According to r2SCAN + one-dimensional multiphonon theory with HSE06 coupling, a tantalum interstitial (Taᵢ) in sapphire (Al₂O₃) (N↑ − N↓ equivalent to 2 μB at q = -1 and 1 μB at q = -2, higher-lying local minimum at q = -1) (remark: one charge is never the lowest (negative U); such values missed their lab check badly, and real capture can be far faster) has a direct nonradiative multiphonon electron capture cross section at T = 300 K, initial charge state -1 of 5.2e-19 cm².
At the r2SCAN with HSE06 band edges level, Rh on Sc's site in cubic Sc2O3 (Ia-3) (on the 8a site with 6 O neighbours at a mean 2.12 Å, in the growth that favours it most, with chemical potentials relative to the elements of 0 eV for Rh and -7.41 eV for Sc) (remark: not checked against measurements) shows a formation energy at the VBM for charge state -3 of 14.10 eV and a defect formation energy at mid-gap of 0.22 eV.
According to r2SCAN+rVV10, MoO₂Cl₂/F-terminated TiN(111), the F filling every site of the would-be next N layer (molecular adsorption, coverage 1.08 nm⁻²) (remark: partly dissociated, with a bond stretched by over 18%; an idealized termination; at best metastable, as a reacted form is lower in r2SCAN+rVV10; a bond of the surface opens) has an E_def(surface) of 2.42 eV, a distortion energy of the adsorbate, E_dist,ads of 2.40 eV, an interaction energy of adsorbate and substrate frozen in their adsorbed geometries of -5.61 eV, a nonlocal vdW term of the adsorption energy of -0.48 eV, an adsorption-induced change in zero-point energy of 0.03 eV and a highest harmonic vibrational frequency of the adsorbate of 1044 cm^-1.
According to PBEsol + transition-state theory with r2SCAN vibrations, the Si vacancy on Si-terminated C11b MoSi2(112) (top atoms shifted to the lowest form found in the cut's own cell) (remark: the same calculation in r2SCAN missed its lab check on pure metals' adatoms; may depend on the cell's size; this form of the face wouldn't be stable in equilibrium; may not be converged with the cell's size) has a log10 of the surface mass-transport diffusivity δD (cm³/s) at 100 °C along [11-1], stoichiometric crystal of -35.3, a log10 of the surface mass-transport diffusivity δD (cm³/s) at 300 °C along [11-1], stoichiometric crystal of -26.1 and a log10 of the surface mass-transport diffusivity δD (cm³/s) at 400 °C along [11-1], stoichiometric crystal of -23.5.
According to HSE06, N on O's site next to Zr on La's site in hexagonal La2O3 (P-3m1) (charge +1, spin 1/2, on the O site with 6 La at a mean 2.73 Å, about C1 symmetry, nucleus: N with 1 Zr at 2.34 Å, 5 La at 2.64 to 3.26 Å and 1 O at 2.65 Å, part of the defect and with the most spin) (remark: this charge is never the stable one) has an integrated p spin density inside the atomic PAW sphere of 0.521 electrons.
At the r2SCAN+rVV10 level, the reaction Si-N + HCl → Si-Cl + H-N of one molecule with one Si-N bond in Si-rich hydrogenated amorphous silicon nitride (a-SiN:H, 13 at.% H, Si₅₂N₅₆H₁₆ supercell) (at one 1.73 Å bond picked as typical, with the attacked Si bonded to 1 H, 2 N and 1 Si, and the leaving N to 3 Si at angles of 108° and 127° to the bond) (remark: the glass is a bond-switching model; the attacked bond doesn't fully break) shows a ΔE_ZPE for the reaction (starting from the free gas and the empty glass) of 0.16 eV.
According to RPBE//r2SCAN+rVV10, the reaction 1/2 Br2(g) → Br(surface) on Br-covered Ir(100) at a coverage of 13.6 Br atoms/nm², starting from the clean surface (surface area of 1.18 nm² per cell) (remark: r2SCAN+rVV10 missed its lab check; a rebuilt layer, which a real surface needn't reach) has a mean differential reaction energy over the range from zero to this coverage of -0.63 eV and an average ΔE of reaction over the coverage range from 10.2 per nm² to the present coverage of -0.08 eV.
At the ωB97M-V//ωB97X-D3(BJ) level, gaseous Ir(CH3CH2O)F5 (remark: the doublet is spin-contaminated, so the true gap may be twice this; strong spin-orbit coupling is left out) shows a doublet–quartet gap, E_doublet − E_quartet of 32.2 kJ mol⁻¹.
According to B3LYP-D4/C-PCM with 12 explicit outer waters, [TiCl₃(OH)₂(H₂O)]²⁻ dissolved in water (spin-1/2 octahedral complex) has a mean Ti–Cl bond distance of 2.532 Å, a mean Ti–O(hydroxido) bond length of 1.968 Å, an average Ti–OH₂ bond length of 2.174 Å, a no. of H-bonds donated to outer H₂O of 2 and a number of H-bonds accepted by the solute from the outer waters of 10.
At the LDA level, the MnP-type NiSi (011) twin boundary with Mn in place of Ni (solute coverage 1.51 atoms/nm²) (remark: the functionals differ on the solute's moment) shows a Mn dopant magnetic moment of 0.00 Bohr magnetons.
At the HSE06 on r2SCAN geometries level, an In atom (bonded to 5 O; 3.30 Å from the defect) at an O vacancy with one H 2.2 Å away (charge -1; as H on metal; the missing O was bonded to 2 In and 1 Ga; the metals nearest to the vacant site are In at 1.4 Å, In at 1.9 Å, Ga at 2.9 Å, Zn at 3.0 Å and Ga at 3.1 Å) in a-InGaZnO₄ (low density, 5.53 g/cc) (remark: such values missed their lab check, which had only other elements; a learned potential made the glass; it may ionize in a larger cell; metals trap two of the electrons, and in HSE06 such forms are almost never as stable as charge +1; the sign means little, as η is near 1) shows a ¹¹⁵In C_Q of 111 MHz.
According to PBEsol, diffusion of the pair of substitutional Mg and a vacancy on Al sites along the Σ3 (112)[1-10] symmetric tilt grain boundary in CsCl-type IrAl (remark: not checked against measurements) has a diffusion barrier along [1-10] of 2.48 eV, a diffusion barrier along [11-1] of 3.30 eV, an excess migration barrier over bulk for the easiest direction of -0.30 eV and a migration barrier in the easiest direction minus the bulk's, plus the segregation energy of -0.03 eV.
According to optB88-vdW//rev-vdW-DF2, the reaction ZrHCpCl2* → ZrCpCl2* + H* on Al-terminated D023-ZrAl3(110) (remark: this method puts whole depositions too far uphill) has a ΔEr (each adsorbed species calculated separately) of 0.21 eV.
At the LC-ωPBE-D3(BJ)/SMD//B3LYP-D4 level, Si-N bond breaking by OH⁻(aq) in SiBN modeled as a SiF₃-NHBH₂ cluster (associative attack at 1 molar etchant, with 3 more water molecules included explicitly) (remark: this method missed its lab check) shows a Gibbs free energy of the reactant complex relative to the separated reactants at 25 °C of 34.3 kJ mol⁻¹, a Gibbs free energy difference ΔG at 25 °C of transition state 1 (Si-O formation accompanied by H transfer) with respect to the sum of the isolated reactants of 43.3 kJ mol⁻¹, a G_rel of the intermediate (adduct, 25 °C, separated reactants as reference) of -70.8 kJ mol⁻¹, a free energy of the second transition state (Si–N bond breaking and 2 hydrogen transfers) with respect to the isolated reactants at 25 °C of 22.8 kJ mol⁻¹ and a Gibbs free energy change from the separated reactants to the product complex at 25 °C of -117.4 kJ mol⁻¹.
At the r²SCAN level, Mo(Cr) Σ3 (111)/[1-10] symmetric tilt grain boundary, bcc Mo host with Cr at the boundary (one segregated atom for every 0.69 nm² of boundary) (remark: this method missed its lab check) shows an impurity segregation energy from substitutional solution in bulk molybdenum, energetically most favourable site (negative if bound) of -0.66 eV.
At the PBEsol on rescaled r2SCAN geometries level, a free-standing 0.82 nm diameter [100] nanowire of HfSi2 (Cmcm) (12 atoms per repeat, as Hf4Si8) (remark: partly reconstructed from the ideal cut) shows a g(EF), electronic density of states per atom at the Fermi level of 0.800 states/(eV atom).
At the LDA level, an AbC BaC-stacked antiparallel heterobilayer of CdCl₂ on SnSe₂ (stacking listed bottom to top, anions in uppercase, layers strained to a common in-plane lattice constant) (remark: not checked against measurements) shows a ΔE vs. AbC AcB stacking of 1.84 meV per unit cell, an interlayer separation measured between the facing planes of atoms of 2.941 Å, an electrostatic potential jump from the vacuum below to the vacuum above of 98.8 mV, an interlayer C-mode frequency (rigid-layer approximation) of 15.6 cm^-1 and an interlayer breathing mode of rigid layers of 28.9 cm^-1.
At the LC-ωPBE-D3(BJ)/SMD//B3LYP-D4 level, the reaction in water in which H₂O₂, acting with HF, oxidizes the Ge–Si bond of GeH(SiH₃)₂-SiH₃ (a molecular model of SiGe) (3 extra waters included explicitly, relative to the preassociated etchant at 1 M, multistep oxidation path) (remark: this method missed its lab check; ωB97M-V's barriers for Ge and SiGe are far above those from measured etch rates) shows a largest free energy barrier at 25 °C measured from the reactants or any preceding minimum of 143.7 kJ mol⁻¹ and a log10(k_Eyring/s⁻¹) per bond at 25 °C with 1 mol/L pre-associated etchant of -12.4.
According to r²SCAN, Sc impurity in the Σ5 (001) twist GB of fcc Cu (substitutional at the most open Cu site, one solute per 0.64 nm²) (remark: this method missed its lab check; may depend strongly on the coverage) has a segregation energy ΔE_seg from a bulk Cu substitutional site (negative if bound) of -0.70 eV.
According to r²SCAN, an O atom (bonded to 4 In at 2.14 to 2.28 Å) in amorphous In-Ga-Zn oxide (In:Ga:Zn = 10:1:1) (defect-free, quenched sample 6) (remark: such values missed their lab check; a learned potential made the glass) has a ¹⁷O quadrupole coupling C_Q (eQV_zz/h) of 3.50 MHz and a ηQ of 0.23.
At the r2SCAN+rVV10 level, the band of the O-H stretch of OH bonded to Hf and Si (one mode per cell) at the reacting site after the step O-HfCl(OH)2* + H2O → O-Hf(OH)3* + HCl (earlier: HfCl4 binds at O-H and loses Cl as HCl, then H2O replaces the grafted group's Cl with OH, releasing HCl (twice)) on hydroxylated α-cristobalite SiO₂(101) (single silanols, 4.9 OH/nm²) (in-plane cell area of 1.6 nm²) (remark: the product may have lower forms) shows a d_avg of the bonds involved in the stretching mode of 0.969 Å and a Cartesian force constant of the bonded pair projected onto the bond axis of 46.2 eV/Å².
At the BEEF-vdW on rev-vdW-DF2 geometries level, an ordered monolayer of the amine C12H27N (R-NH2 → RNH2*, R = dodecyl) on bare tetragonal SrTiO3(001), SrO-ended (remark: not checked against measurements; a small difference, which magnifies errors) shows an energy change per molecule added on taking the packing density from 3.30 to 4.95 per nm² (negative if energy is released) of -1.3 eV.
At the r2SCAN+rVV10 level, antipolar orthorhombic (Pbca) ZrO2 with Nb on 6.25% of the cation sites and N on 3.12% of the anion sites (stress-free, one quasi-random Zr30Nb2O62N2 cell) (remark: not checked against measurements) shows a total energy relative to the ferroelectric orthorhombic phase (Pca21) of -10.1 meV per formula unit.
At the DD-r2SCAN level, the calcium–nitrogen complex (CaY–NO) in cubic Y₂O₃ (energetically preferred configuration in each charge state) (remark: not checked against measurements) shows a relaxation volume ΔV_rel of the +2 charge state, Fermi energy at the valence band edge of 8.4 Å³ and a relaxation volume ΔV_rel of the +2 charge state, Fermi energy at the conduction band edge of 17.7 Å³.